Crystal & Space group & Method & Bulk modulus B [GPa] \\
\hline
HfPtPdAg & I-4m2 & PET-OMAD-S (machine-learned potential) & 183 \\